Computed values

Within binary-encounter-Bethe (BEB) theory on Hartree-Fock orbitals with an ωB97M-V threshold, gaseous Bi(SH) (name: (sulfanyl)bismuth) (remark: not checked against measurements) is found to have an electron-impact total ionization cross section (TICS) at 50 eV of 9.46 Å², an electron-impact total ionization cross section (TICS) at 70 eV of 9.18 Å², an electron-impact total ionization cross section (TICS) at 100 eV of 8.30 Å², an electron-impact total ionization cross section (TICS) at 200 eV of 5.94 Å², an electron-impact total ionization cross section (TICS) at 500 eV of 3.22 Å² and an electron-impact total ionization cross section (TICS) at 1000 eV of 1.89 Å².
gaseous HfCp(OMe) (name: (cyclopentadienyl)(methoxo)hafnium) was studied in binary-encounter-Bethe (BEB) theory on Hartree-Fock orbitals with an ωB97M-V threshold (remark: not checked against measurements; Hartree-Fock's electronic state may differ from DFT's; spin-contaminated), where its electron-impact total ionization cross section (TICS) at 50 eV equals 19.8 Å², its electron-impact total ionization cross section (TICS) at 70 eV equals 20.6 Å², its electron-impact total ionization cross section (TICS) at 100 eV equals 19.8 Å², its electron-impact total ionization cross section (TICS) at 200 eV equals 15.6 Å², its electron-impact total ionization cross section (TICS) at 500 eV equals 9.14 Å² and its electron-impact total ionization cross section (TICS) at 1000 eV equals 5.54 Å².
Within binary-encounter-Bethe (BEB) theory on Hartree-Fock orbitals with an ωB97M-V threshold, gaseous SiEt(OMe)2 (name: ethyldimethoxosilicon) (remark: not checked against measurements) is found to have an electron-impact total ionization cross section (TICS) at 50 eV of 15.5 Å², an electron-impact total ionization cross section (TICS) at 70 eV of 16.7 Å², an electron-impact total ionization cross section (TICS) at 100 eV of 16.5 Å², an electron-impact total ionization cross section (TICS) at 200 eV of 13.3 Å², an electron-impact total ionization cross section (TICS) at 500 eV of 7.92 Å² and an electron-impact total ionization cross section (TICS) at 1000 eV of 4.82 Å².
Within binary-encounter-Bethe (BEB) theory on Hartree-Fock orbitals with an ωB97M-V threshold, gaseous Al(NMe2)2 (name: bis(dimethylamido)aluminium) (remark: not checked against measurements) is found to have an electron-impact total ionization cross section (TICS) at 50 eV of 17.7 Å², an electron-impact total ionization cross section (TICS) at 70 eV of 18.7 Å², an electron-impact total ionization cross section (TICS) at 100 eV of 18.0 Å², an electron-impact total ionization cross section (TICS) at 200 eV of 14.2 Å², an electron-impact total ionization cross section (TICS) at 500 eV of 8.24 Å² and an electron-impact total ionization cross section (TICS) at 1000 eV of 4.98 Å².
Within binary-encounter-Bethe (BEB) theory on Hartree-Fock orbitals with an ωB97M-V threshold, gaseous Rh(EtCp)(cod) (name: (1,5-cyclooctadiene)(ethylcyclopentadienyl)rhodium) (remark: not checked against measurements; Hartree-Fock's electronic state may differ from DFT's) is found to have an electron-impact total ionization cross section (TICS) at 50 eV of 38.2 Å², an electron-impact total ionization cross section (TICS) at 70 eV of 40.6 Å², an electron-impact total ionization cross section (TICS) at 100 eV of 39.6 Å², an electron-impact total ionization cross section (TICS) at 200 eV of 31.6 Å², an electron-impact total ionization cross section (TICS) at 500 eV of 18.6 Å² and an electron-impact total ionization cross section (TICS) at 1000 eV of 11.3 Å².
gaseous MoO(acac) (name: (acetylacetonato)oxomolybdenum) was studied in binary-encounter-Bethe (BEB) theory on Hartree-Fock orbitals with an ωB97M-V threshold (remark: not checked against measurements; Hartree-Fock's electronic state may differ from DFT's; a ground state's spin is unsure), where its electron-impact total ionization cross section (TICS) at 50 eV equals 17.7 Å², its electron-impact total ionization cross section (TICS) at 70 eV equals 19.3 Å², its electron-impact total ionization cross section (TICS) at 100 eV equals 19.4 Å², its electron-impact total ionization cross section (TICS) at 200 eV equals 16.0 Å², its electron-impact total ionization cross section (TICS) at 500 eV equals 9.74 Å² and its electron-impact total ionization cross section (TICS) at 1000 eV equals 5.99 Å².
Within binary-encounter-Bethe (BEB) theory on Hartree-Fock orbitals with an ωB97M-V threshold, gaseous GeMe2(vinyl) (name: dimethyl(vinyl)germanium) (remark: not checked against measurements) is found to have an electron-impact total ionization cross section (TICS) at 50 eV of 14.0 Å², an electron-impact total ionization cross section (TICS) at 70 eV of 14.5 Å², an electron-impact total ionization cross section (TICS) at 100 eV of 13.8 Å², an electron-impact total ionization cross section (TICS) at 200 eV of 10.6 Å², an electron-impact total ionization cross section (TICS) at 500 eV of 6.08 Å² and an electron-impact total ionization cross section (TICS) at 1000 eV of 3.65 Å².
gaseous Mo(C4H6) (name: (butadiene)molybdenum) was studied in binary-encounter-Bethe (BEB) theory on Hartree-Fock orbitals with an ωB97M-V threshold (remark: not checked against measurements; Hartree-Fock's electronic state may differ from DFT's; a ground state's spin is unsure), where its electron-impact total ionization cross section (TICS) at 50 eV equals 16.8 Å², its electron-impact total ionization cross section (TICS) at 70 eV equals 17.2 Å², its electron-impact total ionization cross section (TICS) at 100 eV equals 16.4 Å², its electron-impact total ionization cross section (TICS) at 200 eV equals 12.8 Å², its electron-impact total ionization cross section (TICS) at 500 eV equals 7.39 Å² and its electron-impact total ionization cross section (TICS) at 1000 eV equals 4.46 Å².
gaseous Zr(NMe2)2(OH) (name: bis(dimethylamido)(hydroxo)zirconium) was studied in binary-encounter-Bethe (BEB) theory on Hartree-Fock orbitals with an ωB97M-V threshold (remark: not checked against measurements; Hartree-Fock's electronic state may differ from DFT's), where its electron-impact total ionization cross section (TICS) at 50 eV equals 20.9 Å², its electron-impact total ionization cross section (TICS) at 70 eV equals 22.2 Å², its electron-impact total ionization cross section (TICS) at 100 eV equals 21.7 Å², its electron-impact total ionization cross section (TICS) at 200 eV equals 17.4 Å², its electron-impact total ionization cross section (TICS) at 500 eV equals 10.3 Å² and its electron-impact total ionization cross section (TICS) at 1000 eV equals 6.25 Å².
Within binary-encounter-Bethe (BEB) theory on Hartree-Fock orbitals with an ωB97M-V threshold, gaseous SnH2Ph (name: dihydrido(phenyl)tin) (remark: not checked against measurements) is found to have an electron-impact total ionization cross section (TICS) at 50 eV of 16.6 Å², an electron-impact total ionization cross section (TICS) at 70 eV of 17.2 Å², an electron-impact total ionization cross section (TICS) at 100 eV of 16.4 Å², an electron-impact total ionization cross section (TICS) at 200 eV of 12.6 Å², an electron-impact total ionization cross section (TICS) at 500 eV of 7.26 Å² and an electron-impact total ionization cross section (TICS) at 1000 eV of 4.36 Å².
Within binary-encounter-Bethe (BEB) theory on Hartree-Fock orbitals with an ωB97M-V threshold, gaseous HfMeCl (name: chloro(methyl)hafnium) (remark: not checked against measurements; Hartree-Fock's electronic state may differ from DFT's) is found to have an electron-impact total ionization cross section (TICS) at 50 eV of 11.3 Å², an electron-impact total ionization cross section (TICS) at 70 eV of 11.4 Å², an electron-impact total ionization cross section (TICS) at 100 eV of 10.8 Å², an electron-impact total ionization cross section (TICS) at 200 eV of 8.23 Å², an electron-impact total ionization cross section (TICS) at 500 eV of 4.70 Å² and an electron-impact total ionization cross section (TICS) at 1000 eV of 2.82 Å².
Within binary-encounter-Bethe (BEB) theory on Hartree-Fock orbitals with an ωB97M-V threshold, gaseous Ti(OEt) (name: ethoxotitanium) (remark: not checked against measurements; Hartree-Fock's electronic state may differ from DFT's; a ground state's spin is unsure) is found to have an electron-impact total ionization cross section (TICS) at 50 eV of 10.9 Å², an electron-impact total ionization cross section (TICS) at 70 eV of 11.4 Å², an electron-impact total ionization cross section (TICS) at 100 eV of 11.1 Å², an electron-impact total ionization cross section (TICS) at 200 eV of 8.89 Å², an electron-impact total ionization cross section (TICS) at 500 eV of 5.31 Å² and an electron-impact total ionization cross section (TICS) at 1000 eV of 3.25 Å².
Within binary-encounter-Bethe (BEB) theory on Hartree-Fock orbitals with an ωB97M-V threshold, gaseous Ir(EtCp)(C2H4)2 (name: (ethylcyclopentadienyl)bis(ethylene)iridium) (remark: not checked against measurements; Hartree-Fock's electronic state may differ from DFT's) is found to have an electron-impact total ionization cross section (TICS) at 50 eV of 30.7 Å², an electron-impact total ionization cross section (TICS) at 70 eV of 32.4 Å², an electron-impact total ionization cross section (TICS) at 100 eV of 31.5 Å², an electron-impact total ionization cross section (TICS) at 200 eV of 25.0 Å², an electron-impact total ionization cross section (TICS) at 500 eV of 14.7 Å² and an electron-impact total ionization cross section (TICS) at 1000 eV of 8.90 Å².
Within binary-encounter-Bethe (BEB) theory on Hartree-Fock orbitals with an ωB97M-V threshold, gaseous Ir(acac) (name: (acetylacetonato)iridium) (remark: not checked against measurements; Hartree-Fock's electronic state may differ from DFT's) is found to have an electron-impact total ionization cross section (TICS) at 50 eV of 20.1 Å², an electron-impact total ionization cross section (TICS) at 70 eV of 21.3 Å², an electron-impact total ionization cross section (TICS) at 100 eV of 21.0 Å², an electron-impact total ionization cross section (TICS) at 200 eV of 17.0 Å², an electron-impact total ionization cross section (TICS) at 500 eV of 10.2 Å² and an electron-impact total ionization cross section (TICS) at 1000 eV of 6.22 Å².
Within binary-encounter-Bethe (BEB) theory on Hartree-Fock orbitals with an ωB97M-V threshold, gaseous GaMe(dmae) (name: (2-dimethylaminoethoxo)(methyl)gallium) (remark: not checked against measurements) is found to have an electron-impact total ionization cross section (TICS) at 50 eV of 18.1 Å², an electron-impact total ionization cross section (TICS) at 70 eV of 19.5 Å², an electron-impact total ionization cross section (TICS) at 100 eV of 19.2 Å², an electron-impact total ionization cross section (TICS) at 200 eV of 15.7 Å², an electron-impact total ionization cross section (TICS) at 500 eV of 9.50 Å² and an electron-impact total ionization cross section (TICS) at 1000 eV of 5.87 Å².
gaseous Nb(NtBu)F (name: (tert-butylimido)fluoroniobium) was studied in binary-encounter-Bethe (BEB) theory on Hartree-Fock orbitals with an ωB97M-V threshold (remark: not checked against measurements; Hartree-Fock's electronic state may differ from DFT's), where its electron-impact total ionization cross section (TICS) at 50 eV equals 16.8 Å², its electron-impact total ionization cross section (TICS) at 70 eV equals 17.9 Å², its electron-impact total ionization cross section (TICS) at 100 eV equals 17.6 Å², its electron-impact total ionization cross section (TICS) at 200 eV equals 14.3 Å², its electron-impact total ionization cross section (TICS) at 500 eV equals 8.54 Å² and its electron-impact total ionization cross section (TICS) at 1000 eV equals 5.22 Å².
gaseous AlH(PH3) (name: hydrido(phosphine)aluminium) was studied in binary-encounter-Bethe (BEB) theory on Hartree-Fock orbitals with an ωB97M-V threshold (remark: not checked against measurements), where its electron-impact total ionization cross section (TICS) at 50 eV equals 9.77 Å², its electron-impact total ionization cross section (TICS) at 70 eV equals 9.39 Å², its electron-impact total ionization cross section (TICS) at 100 eV equals 8.43 Å², its electron-impact total ionization cross section (TICS) at 200 eV equals 5.98 Å², its electron-impact total ionization cross section (TICS) at 500 eV equals 3.22 Å² and its electron-impact total ionization cross section (TICS) at 1000 eV equals 1.89 Å².
Within binary-encounter-Bethe (BEB) theory on Hartree-Fock orbitals with an ωB97M-V threshold, gaseous VBr (name: vanadium monobromide) (remark: not checked against measurements; its ionization threshold is unsure; Hartree-Fock's electronic state may differ from DFT's) is found to have an electron-impact total ionization cross section (TICS) at 50 eV of 8.44 Å², an electron-impact total ionization cross section (TICS) at 70 eV of 8.38 Å², an electron-impact total ionization cross section (TICS) at 100 eV of 7.81 Å², an electron-impact total ionization cross section (TICS) at 200 eV of 5.95 Å², an electron-impact total ionization cross section (TICS) at 500 eV of 3.44 Å² and an electron-impact total ionization cross section (TICS) at 1000 eV of 2.08 Å².
gaseous GeMe3(Me-amd) (name: (N,N'-dimethylacetamidinato)trimethylgermane) was studied in binary-encounter-Bethe (BEB) theory on Hartree-Fock orbitals with an ωB97M-V threshold (remark: not checked against measurements), where its electron-impact total ionization cross section (TICS) at 50 eV equals 24.9 Å², its electron-impact total ionization cross section (TICS) at 70 eV equals 26.4 Å², its electron-impact total ionization cross section (TICS) at 100 eV equals 25.7 Å², its electron-impact total ionization cross section (TICS) at 200 eV equals 20.3 Å², its electron-impact total ionization cross section (TICS) at 500 eV equals 11.8 Å² and its electron-impact total ionization cross section (TICS) at 1000 eV equals 7.15 Å².
Within binary-encounter-Bethe (BEB) theory on Hartree-Fock orbitals with an ωB97M-V threshold, gaseous SiPh(OMe)2 (name: dimethoxo(phenyl)silicon) (remark: not checked against measurements) is found to have an electron-impact total ionization cross section (TICS) at 50 eV of 21.9 Å², an electron-impact total ionization cross section (TICS) at 70 eV of 23.5 Å², an electron-impact total ionization cross section (TICS) at 100 eV of 23.1 Å², an electron-impact total ionization cross section (TICS) at 200 eV of 18.5 Å², an electron-impact total ionization cross section (TICS) at 500 eV of 11.0 Å² and an electron-impact total ionization cross section (TICS) at 1000 eV of 6.68 Å².
Within binary-encounter-Bethe (BEB) theory on Hartree-Fock orbitals with an ωB97M-V threshold, gaseous SiMe(OMe)2 (name: dimethoxo(methyl)silicon) (remark: not checked against measurements) is found to have an electron-impact total ionization cross section (TICS) at 50 eV of 13.1 Å², an electron-impact total ionization cross section (TICS) at 70 eV of 14.1 Å², an electron-impact total ionization cross section (TICS) at 100 eV of 13.9 Å², an electron-impact total ionization cross section (TICS) at 200 eV of 11.3 Å², an electron-impact total ionization cross section (TICS) at 500 eV of 6.73 Å² and an electron-impact total ionization cross section (TICS) at 1000 eV of 4.11 Å².
gaseous AlMe(SMe) (name: (methanethiolato)(methyl)aluminium) was studied in binary-encounter-Bethe (BEB) theory on Hartree-Fock orbitals with an ωB97M-V threshold (remark: not checked against measurements), where its electron-impact total ionization cross section (TICS) at 50 eV equals 13.1 Å², its electron-impact total ionization cross section (TICS) at 70 eV equals 13.2 Å², its electron-impact total ionization cross section (TICS) at 100 eV equals 12.4 Å², its electron-impact total ionization cross section (TICS) at 200 eV equals 9.27 Å², its electron-impact total ionization cross section (TICS) at 500 eV equals 5.21 Å² and its electron-impact total ionization cross section (TICS) at 1000 eV equals 3.10 Å².
gaseous AlMe(OH2) (name: aqua(methyl)aluminium) was studied in binary-encounter-Bethe (BEB) theory on Hartree-Fock orbitals with an ωB97M-V threshold (remark: not checked against measurements), where its electron-impact total ionization cross section (TICS) at 50 eV equals 9.72 Å², its electron-impact total ionization cross section (TICS) at 70 eV equals 9.69 Å², its electron-impact total ionization cross section (TICS) at 100 eV equals 9.03 Å², its electron-impact total ionization cross section (TICS) at 200 eV equals 6.80 Å², its electron-impact total ionization cross section (TICS) at 500 eV equals 3.87 Å² and its electron-impact total ionization cross section (TICS) at 1000 eV equals 2.32 Å².
Within binary-encounter-Bethe (BEB) theory on Hartree-Fock orbitals with an ωB97M-V threshold, gaseous Si(SiMe3)Cl2 (name: dichloro(trimethylsilyl)silicon) (remark: not checked against measurements) is found to have an electron-impact total ionization cross section (TICS) at 50 eV of 20.1 Å², an electron-impact total ionization cross section (TICS) at 70 eV of 21.0 Å², an electron-impact total ionization cross section (TICS) at 100 eV of 20.0 Å², an electron-impact total ionization cross section (TICS) at 200 eV of 15.4 Å², an electron-impact total ionization cross section (TICS) at 500 eV of 8.78 Å² and an electron-impact total ionization cross section (TICS) at 1000 eV of 5.25 Å².
gaseous YI (name: yttrium monoiodide) was studied in binary-encounter-Bethe (BEB) theory on Hartree-Fock orbitals with an ωB97M-V threshold (remark: not checked against measurements; Hartree-Fock's electronic state may differ from DFT's), where its electron-impact total ionization cross section (TICS) at 50 eV equals 11.9 Å², its electron-impact total ionization cross section (TICS) at 70 eV equals 11.2 Å², its electron-impact total ionization cross section (TICS) at 100 eV equals 10.0 Å², its electron-impact total ionization cross section (TICS) at 200 eV equals 7.14 Å², its electron-impact total ionization cross section (TICS) at 500 eV equals 3.88 Å² and its electron-impact total ionization cross section (TICS) at 1000 eV equals 2.28 Å².
gaseous AlH(NHtBu) (name: (tert-butylamido)hydridoaluminium) was studied in binary-encounter-Bethe (BEB) theory on Hartree-Fock orbitals with an ωB97M-V threshold (remark: not checked against measurements), where its electron-impact total ionization cross section (TICS) at 50 eV equals 15.7 Å², its electron-impact total ionization cross section (TICS) at 70 eV equals 16.4 Å², its electron-impact total ionization cross section (TICS) at 100 eV equals 15.8 Å², its electron-impact total ionization cross section (TICS) at 200 eV equals 12.3 Å², its electron-impact total ionization cross section (TICS) at 500 eV equals 7.09 Å² and its electron-impact total ionization cross section (TICS) at 1000 eV equals 4.27 Å².
gaseous RhCp(CO)(CNMe) (name: carbonyl(cyclopentadienyl)(methyl isocyanide)rhodium) was studied in binary-encounter-Bethe (BEB) theory on Hartree-Fock orbitals with an ωB97M-V threshold (remark: not checked against measurements; Hartree-Fock's electronic state may differ from DFT's), where its electron-impact total ionization cross section (TICS) at 50 eV equals 23.3 Å², its electron-impact total ionization cross section (TICS) at 70 eV equals 25.0 Å², its electron-impact total ionization cross section (TICS) at 100 eV equals 24.7 Å², its electron-impact total ionization cross section (TICS) at 200 eV equals 20.1 Å², its electron-impact total ionization cross section (TICS) at 500 eV equals 12.0 Å² and its electron-impact total ionization cross section (TICS) at 1000 eV equals 7.36 Å².
gaseous InMe(NHMe) (name: methyl(methylamido)indium) was studied in binary-encounter-Bethe (BEB) theory on Hartree-Fock orbitals with an ωB97M-V threshold (remark: not checked against measurements), where its electron-impact total ionization cross section (TICS) at 50 eV equals 12.0 Å², its electron-impact total ionization cross section (TICS) at 70 eV equals 12.7 Å², its electron-impact total ionization cross section (TICS) at 100 eV equals 12.3 Å², its electron-impact total ionization cross section (TICS) at 200 eV equals 9.92 Å², its electron-impact total ionization cross section (TICS) at 500 eV equals 5.96 Å² and its electron-impact total ionization cross section (TICS) at 1000 eV equals 3.66 Å².
Within binary-encounter-Bethe (BEB) theory on Hartree-Fock orbitals with an ωB97M-V threshold, gaseous SnMe2Br (name: bromodimethyltin) (remark: not checked against measurements) is found to have an electron-impact total ionization cross section (TICS) at 50 eV of 13.8 Å², an electron-impact total ionization cross section (TICS) at 70 eV of 14.0 Å², an electron-impact total ionization cross section (TICS) at 100 eV of 13.2 Å², an electron-impact total ionization cross section (TICS) at 200 eV of 9.90 Å², an electron-impact total ionization cross section (TICS) at 500 eV of 5.57 Å² and an electron-impact total ionization cross section (TICS) at 1000 eV of 3.31 Å².
gaseous MoH (name: molybdenum monohydride) was studied in binary-encounter-Bethe (BEB) theory on Hartree-Fock orbitals with an ωB97M-V threshold (remark: not checked against measurements; Hartree-Fock's electronic state may differ from DFT's), where its electron-impact total ionization cross section (TICS) at 50 eV equals 6.67 Å², its electron-impact total ionization cross section (TICS) at 70 eV equals 6.65 Å², its electron-impact total ionization cross section (TICS) at 100 eV equals 6.25 Å², its electron-impact total ionization cross section (TICS) at 200 eV equals 4.80 Å², its electron-impact total ionization cross section (TICS) at 500 eV equals 2.77 Å² and its electron-impact total ionization cross section (TICS) at 1000 eV equals 1.67 Å².
Within binary-encounter-Bethe (BEB) theory on Hartree-Fock orbitals with an ωB97M-V threshold, gaseous Mo(C4H6)(CO)4 (name: (butadiene)tetracarbonylmolybdenum) (remark: not checked against measurements; Hartree-Fock's electronic state may differ from DFT's) is found to have an electron-impact total ionization cross section (TICS) at 50 eV of 22.2 Å², an electron-impact total ionization cross section (TICS) at 70 eV of 24.2 Å², an electron-impact total ionization cross section (TICS) at 100 eV of 24.2 Å², an electron-impact total ionization cross section (TICS) at 200 eV of 20.1 Å², an electron-impact total ionization cross section (TICS) at 500 eV of 12.2 Å² and an electron-impact total ionization cross section (TICS) at 1000 eV of 7.49 Å².
Within binary-encounter-Bethe (BEB) theory on Hartree-Fock orbitals with an ωB97M-V threshold, gaseous Ni(NMe2) (name: (dimethylamido)nickel) (remark: not checked against measurements; its ionization threshold is unsure; Hartree-Fock's electronic state may differ from DFT's) is found to have an electron-impact total ionization cross section (TICS) at 50 eV of 10.6 Å², an electron-impact total ionization cross section (TICS) at 70 eV of 11.1 Å², an electron-impact total ionization cross section (TICS) at 100 eV of 10.9 Å², an electron-impact total ionization cross section (TICS) at 200 eV of 8.94 Å², an electron-impact total ionization cross section (TICS) at 500 eV of 5.53 Å² and an electron-impact total ionization cross section (TICS) at 1000 eV of 3.45 Å².